## LaP3O9 (lanthanum polyphosphate) (space group No. 20)
HSE06 results
calculated band gap: 7.56 eV